Calculated properties

Calculations on the barium lanthanum vanadium oxide Ba₂LaVO₆ in Fm3̄m, No. 225 with DFT-r2SCAN yield an elastic constant (C11) of 257 GPa, an elastic constant (C12) of 77.7 GPa and an elastic constant (C44) of 34.6 GPa.

With DFT-r2SCAN, we obtain for the cobalt nickel germanide CoNi₃Ge₄ in Pm, No. 6 an elastic constant (C46) of -2.4 GPa.

Calculations on the tantalum vanadium germanide TaV₂Ge₆ in C222, No. 21 with DFT-r2SCAN yield an elastic constant (C44) of 108 GPa, an elastic constant (C55) of 110 GPa and an elastic constant (C66) of 109 GPa.

With DFT-r2SCAN, we obtain for the calcium magnesium selenide Ca₂MgSe₃ in Immm, No. 71 an elastic constant (C44) of 31.9 GPa, an elastic constant (C55) of 40.8 GPa and an elastic constant (C66) of 32.5 GPa.

With r2SCAN+rVV10, we obtain for the bismuth sulfide Bi₂S₃ in C2/m, No. 12 (remark: elastically unstable) an elastic constant (C44) of 34.0 GPa, an elastic constant (C55) of 9.1 GPa, an elastic constant (C66) of -6.4 GPa, an elastic constant (C15) of -1.9 GPa, an elastic constant (C25) of 2.7 GPa and an elastic constant (C35) of -6.2 GPa.

Calculations on IrPt in R-3m with DFT-r2SCAN yield an elastic constant (C11) of 517 GPa, an elastic constant (C12) of 236 GPa, an elastic constant (C13) of 210 GPa, an elastic constant (C33) of 497 GPa, an elastic constant (C44) of 98.0 GPa and an elastic constant (C14) of 22.6 GPa.

Calculations on the vanadium sulfide V₂S₃ in P1̄, No. 2 with DFT-r2SCAN yield an elastic constant (C11) of 145 GPa, an elastic constant (C12) of 36.6 GPa, an elastic constant (C13) of 43.8 GPa, an elastic constant (C22) of 131 GPa, an elastic constant (C23) of 40.9 GPa and an elastic constant (C33) of 139 GPa.

With r2SCAN+U, we obtain for the sodium cobalt oxide Na₄CoO₃ in Cc, No. 9 an elastic constant (C44) of 21.0 GPa, an elastic constant (C55) of 24.2 GPa, an elastic constant (C66) of 23.5 GPa, an elastic constant (C15) of 10.5 GPa, an elastic constant (C25) of 1.0 GPa and an elastic constant (C35) of -2.3 GPa.

Calculations on Ge2Sb2S5 in P-3m1 with r2SCAN+rVV10 yield an elastic constant (C11) of 80.6 GPa, an elastic constant (C12) of 27.5 GPa, an elastic constant (C13) of 16.4 GPa, an elastic constant (C33) of 26.8 GPa, an elastic constant (C44) of 20.2 GPa and an elastic constant (C14) of -10.8 GPa.

Calculations on LaMg₄Ga₂ intermetallic in Cmmm, No. 65 with DFT-r2SCAN yield an elastic constant (C11) of 87.4 GPa, an elastic constant (C12) of 34.0 GPa, an elastic constant (C13) of 37.4 GPa, an elastic constant (C22) of 80.0 GPa, an elastic constant (C23) of 36.4 GPa and an elastic constant (C33) of 84.2 GPa.

With DFT-r2SCAN, we obtain for the copper titanium tantalum sulfide Cu₆TiTaS₈ in P4̄m2, No. 115 an elastic constant (C11) of 69.5 GPa, an elastic constant (C12) of 35.6 GPa, an elastic constant (C13) of 15.6 GPa, an elastic constant (C33) of 91.8 GPa, an elastic constant (C44) of 18.1 GPa and an elastic constant (C66) of 37.3 GPa.

Calculations on AuTeI in P2₁/c, No. 14 with r2SCAN+rVV10 yield an elastic constant (C46) of -4.2 GPa.

With DFT-r2SCAN, we obtain for InAsO₄ in I4₁/a, No. 88 an elastic constant (C16) of 0.9 GPa.

With DFT-r2SCAN, we obtain for Sc₄GaAsTe₂ in P2/m, No. 10 an elastic constant (C46) of 17.1 GPa.

With r2SCAN+rVV10, we obtain for C₇H₉ClN₄O₂ in P1̄, No. 2 an elastic constant (C24) of 1.5 GPa, an elastic constant (C25) of -2.8 GPa, an elastic constant (C26) of 0.3 GPa, an elastic constant (C34) of -3.6 GPa, an elastic constant (C35) of 7.9 GPa and an elastic constant (C36) of -3.1 GPa.

Calculations on La₃Au₄Zn₇ intermetallic in C2/m, No. 12 with DFT-r2SCAN yield an elastic constant (C44) of 34.9 GPa, an elastic constant (C55) of 20.9 GPa, an elastic constant (C66) of 24.7 GPa, an elastic constant (C15) of -5.2 GPa, an elastic constant (C25) of -6.4 GPa and an elastic constant (C35) of 1.4 GPa.